Formula & Method & Remark & Result \\
\hline
hexagonal CdS(11$\bar{2}$0) with a HfO$_2$(001) (Pbca) overlayer & r2SCAN+rVV10 with HSE06 band edges & - & VBM of HfO$_2$ relative to CdS -1.67 eV; CBM of HfO$_2$ relative to CdS 2.15 eV \\
monoclinic HfZrO$_4$(001) [ferroelectric hafnia (100)] with a rhombohedral BaSiF$_6$(10$\bar{1}$0) overlayer & r2SCAN+rVV10 with HSE06 band edges & - & VBM of BaSiF$_6$ relative to HfZrO$_4$ -2.73 eV; CBM of BaSiF$_6$ relative to HfZrO$_4$ 1.87 eV \\
hexagonal ZnO(10$\bar{1}$0) with a tetragonal KAlF$_4$(001) overlayer & r2SCAN+rVV10 with HSE06 band edges & - & VBM of KAlF$_4$ relative to ZnO -2.31 eV; CBM of KAlF$_4$ relative to ZnO 4.87 eV \\
Fm-3m NaCl(110) on F-43m BAs(110) & r2SCAN+rVV10 with HSE06 band edges & - & VBM of NaCl relative to BAs -3.63 eV; CBM of NaCl relative to BAs 1.30 eV \\
cubic PbTe(100) with a cubic InSb(100) overlayer & r2SCAN+rVV10 with HSE06 band edges & - & VBM of InSb relative to PbTe 0.503 eV; CBM of InSb relative to PbTe 0.206 eV \\
Fm-3m KF(100) on Pnma Ba3GeO(010) & r2SCAN+rVV10 with HSE06 band edges & - & VBM of KF relative to Ba$_3$GeO -6.85 eV; CBM of KF relative to Ba$_3$GeO 0.967 eV \\
cubic CdTe(111)B with an orthorhombic SiS$_2$(100) overlayer & r2SCAN+rVV10 with HSE06 band edges & - & VBM of SiS$_2$ relative to CdTe -2.17 eV; CBM of SiS$_2$ relative to CdTe 0.411 eV \\
orthorhombic YCuS$_2$(100) with a cubic BaF$_2$(111) overlayer & r2SCAN+rVV10 with HSE06 band edges & - & VBM of BaF$_2$ relative to YCuS$_2$ -4.41 eV; CBM of BaF$_2$ relative to YCuS$_2$ 1.77 eV \\
rhombohedral RbYS$_2$(11$\bar{2}$0) with a cubic NaCl(100) overlayer, coincidence cell 2 & r2SCAN+rVV10 with HSE06 band edges & - & VBM of NaCl relative to RbYS$_2$ -2.39 eV; CBM of NaCl relative to RbYS$_2$ 1.07 eV \\
orthorhombic KO(110) with an α-CaF$_2$(110) overlayer & r2SCAN+rVV10 with HSE06 band edges & - & VBM of CaF$_2$ relative to KO -4.72 eV; CBM of CaF$_2$ relative to KO 0.538 eV \\
P3121 GeO2(10-11) on P3221 SiO2(10-11), fit 2 & r2SCAN+rVV10 with HSE06 band edges & - & VBM of GeO$_2$ relative to SiO$_2$ -0.188 eV; CBM of GeO$_2$ relative to SiO$_2$ -2.62 eV \\
P42/mnm ZnF2(100) on P42/mnm MgSb2O6(100) & r2SCAN+rVV10 with HSE06 band edges & - & VBM of ZnF$_2$ relative to MgSb$_2$O$_6$ -1.30 eV; CBM of ZnF$_2$ relative to MgSb$_2$O$_6$ 1.58 eV \\
tetragonal CuGaS$_2$(110) with a cubic GaP(110) overlayer & r2SCAN+rVV10 with HSE06 band edges & - & VBM of GaP relative to CuGaS$_2$ 0.274 eV; CBM of GaP relative to CuGaS$_2$ 0.303 eV \\
P63mc BeO(10-10) on Fm-3m MgO(100) & r2SCAN+rVV10 with HSE06 band edges & - & VBM of BeO relative to MgO -1.16 eV; CBM of BeO relative to MgO 1.74 eV \\
Pbcn MgTe2O5(010) on R-3m RbErS2(0001) & r2SCAN+rVV10 with HSE06 band edges & 4f levels left out & VBM of MgTe$_2$O$_5$ relative to RbErS$_2$ -2.61 eV; CBM of MgTe$_2$O$_5$ relative to RbErS$_2$ -2.50 eV \\
2H delafossite AgAlO$_2$(10$\bar{1}$0) with a rhombohedral MoS$_2$(0001) overlayer & r2SCAN+rVV10 with HSE06 band edges & - & VBM of MoS$_2$ relative to AgAlO$_2$ 0.862 eV; CBM of MoS$_2$ relative to AgAlO$_2$ -0.603 eV \\